First-principles data

crystal & symmetry & system & method & remark & result \\
\hline
the aqueous cleavage of the Si-N bond of SiF3-NHSi(NH2)3 (a cluster model of silicon nitride) by OH⁻ & - & 3 further explicit waters, etchant at 1 mol/L, associative path & r2SCAN-D4/SMD//B3LYP-D4 & this method missed its lab check & Gibbs energy of the fourth transition state relative to the separated reactants (Si-N breaks, 25 °C) -32.8 kJ/mol; Gibbs energy of the product complex relative to the separated reactants (25 °C) -92.1 kJ/mol \\
NH₂OH + SiH₄ → SiH₃(ONH₂) + H₂ (in water) & - & undissociated solutes at 1 mol L⁻¹ in pure water, no explicit solvent molecules & ωB97M-V/C-PCM//B3LYP-D4 & checked against only a few measurements & Gibbs energy of reaction at 25 °C -50.1 kJ/mol \\
the reaction Si2H6* + F* → SiH3SiH2* + HF* on Si-terminated TaSi2(10-12) precovered with 15.7 F per nm² & - & 1.53 nm² cell & r2SCAN+rVV10//rev-vdW-DF2 & the same calculation in rev-vdW-DF2 missed its lab check on clean surfaces' barriers; the surface itself rearranges; the layer rearranges into a lower form than its reference; an adsorbed state may be short-lived; the layer has a lower arrangement that the search missed; the search may have missed a lower arrangement of the layer; may include a further rebuilding of the surface & reverse activation barrier from the separately adsorbed products 1.31 eV \\
amorphous oxide of In and Zn in the atomic ratio 1:5 & - & Zn atom (neighbours O at 1.93, 1.98, 2.02 and 2.40 Å; nearest metal Zn at 2.98 Å; 2.41 Å from the defect) at interstitial H (charge +1; as a hydroxyl; nearest metals Zn at 2.3 Å, Zn at 2.4 Å, Zn at 2.5 Å, Zn at 2.6 Å and Zn at 3.1 Å) & HSE06 ΔSCF on r2SCAN geometries & not checked against measurements; a learned potential made the glass; without the cell's charged background, about 0.2 eV higher per unit of positive charge & core-level Zn 2p binding-energy shift (relative to its element's mean in the defect-free film) 0.83 eV \\
reaction AlH(iPr-amd)* → Al(iPr-amd)* + H* on Al-terminated Ni2Al3(10-11) & - & iPr-amd: N,N'-diisopropylacetamidinate & harmonic transition-state theory on r2SCAN+rVV10//rev-vdW-DF2 & the same calculation in rev-vdW-DF2 missed its lab check on barriers & log10 of the forward rate constant in s⁻¹ (200 °C) 6.4; log10 of the forward rate constant in s⁻¹ (300 °C) 8.1; log10 of the forward rate constant in s⁻¹ (400 °C) 9.4; log10 of the backward rate constant in s⁻¹ (300 °C, per site at unit coverages) 11.0 \\
Nb & Im-3m & Ru on Nb's site next to a vacancy of Nb, in the lowest form on its migration path & r²SCAN & the same calculation in PBEsol missed its lab check & lowest principal value of the elastic dipole (positive if it expands the crystal) -14.6 eV; middle principal value of the elastic dipole (positive if it expands the crystal) -14.6 eV; highest principal value of the elastic dipole (positive if it expands the crystal) -13.8 eV \\
SiMe3Cl adsorbed on GaAs(100)-(2×2), ending in As dimers with one H each & - & coverage 0.78 × 10¹⁴ cm⁻², molecular state & r2SCAN+rVV10 & - & deformation energy of the surface 0.01 eV; deformation energy of the adsorbate 0.01 eV; interaction energy of the deformed adsorbate and surface -0.46 eV; nonlocal dispersion term of the adsorption energy -0.33 eV \\
aqueous Si-O scission with HF₂⁻ as the etching species (SiF₃-OSiH₃ cluster for SiO₂) & - & 2 extra explicit H2O, [etchant] = 1 M, associative pathway & LC-ωPBE-D3(BJ)/SMD//B3LYP-D4 & this method missed its lab check & Gibbs energy of the fourth transition state relative to the separated reactants (Si-O breaks, 25 °C) -15.2 kJ/mol; Gibbs energy of the product complex relative to the separated reactants (25 °C) -36.6 kJ/mol \\
reaction Ni(Cp)* + H* → Ni* + CpH* on Ni/Si-terminated NiSi(010) (axes b < a < c) & - & - & rev-vdW-DF2 & the surface itself rearranges; the saddle is only one stage's, and another may be higher; DFT didn't follow the whole path & Ni-C distance in the transition state (breaking bond) 2.03 Å; C-H distance in the transition state (forming bond) 1.43 Å; magnitude of the transition state's imaginary frequency (rigid slab) 605 cm-1; net Bader charge on the adsorbate in the transition state -0.88 e; zero-point correction to the forward barrier -0.03 eV \\
β-YF₃ & - & Pᵢ & DD-RSH-CAM & a lower state may be missing; a charge may not be stable; the carriers may be the host's own; the host's gap may be too wide; this method missed its lab check & transition level above valence band (-3/-4) 12.36 eV; transition level below conduction band (-3/-4) 1.16 eV; transition level above valence band (-4/-5) 12.54 eV; transition level below conduction band (-4/-5) 0.98 eV \\
lanthanum-doped tetragonal Hf₀.₇₅Zr₀.₂₅O₂ (space group P42/nmc) with La on 6.25% of its cation sites and compensating vacancies on 1.56% of its O sites & - & 0 GPa, Hf₂₃Zr₇La₂O₆₃ quasirandom supercell, single configuration & PBEsol & not checked against measurements; the tetragonal cell is distorted, and is tetragonal only on average & shortest edge of the pseudocubic cell 5.106 Å; middle edge of the pseudocubic cell 5.106 Å; longest edge of the pseudocubic cell 5.180 Å \\
α-cristobalite SiO₂(101) surface with 4.9 single silanol groups/nm² & - & reaction O-Pd(acac)* + HCOOH → O-Pd(O2CH)* + Hacac (co-reactant's ligand exchange; following O-H* + Pd(acac)2 → O-Pd(acac)* + Hacac; the grafted Pd is bonded to one O and one OH of the surface), simulation cell of area 1.63 nm² & RPBE//r2SCAN+rVV10 & r2SCAN+rVV10 missed its lab check on barriers & activation barrier (from the adsorbed state) 1.26 eV; transition-state energy (relative to the separated reactants) 1.03 eV; reverse barrier (from the adsorbed products) 0.01 eV \\
gaseous Pt(CO)3(py) & - & name: tricarbonyl(pyridine)platinum & binary-encounter-Bethe (BEB) theory on G0W0 levels//ωB97X-D3(BJ) & not checked against measurements & electron-impact ionization rate coefficient (Maxwellian electrons, kT = 2 eV) 1.2e-15 m³/s; electron-impact ionization rate coefficient (Maxwellian electrons, kT = 3 eV) 7.6e-15 m³/s; electron-impact ionization rate coefficient (Maxwellian electrons, kT = 5 eV) 4.2e-14 m³/s; electron-impact ionization rate coefficient (Maxwellian electrons, kT = 10 eV) 2.1e-13 m³/s \\
the gas-phase dissociation CoCp(py) → Co(py) + Cp & - & py: pyridine & PBE0-D3(BJ)//ωB97X-D3(BJ) & not checked against measurements & bond dissociation energy at 0 K 3.53 eV \\
polar orthorhombic (Pca21) ZrO2 with Pr on 12.5% of the cation sites and compensating vacancies on 3.12% of the O sites & - & stress-free, one quasi-random Zr28Pr4O62 cell, single domain, axis 1 the long one and 3 along the polarization as counted from fluorite & r2SCAN+rVV10 & not checked against measurements; the polar phase is strongly distorted & elastic constant C44 68 GPa; elastic constant C55 60 GPa; elastic constant C66 77 GPa \\
SiCl₃F on Si/Ti-terminated Ti₅Si₃(0001) & - & - & detailed balance with unit sticking on optB88-vdW//rev-vdW-DF2 & the same calculation in rev-vdW-DF2 missed its lab check on binding energies; the program warned about an electronic state & log10 of the desorption rate constant in s⁻¹ (200 °C) -8.0; log10 of the desorption rate constant in s⁻¹ (300 °C) -3.7; log10 of the desorption rate constant in s⁻¹ (400 °C) -0.8 \\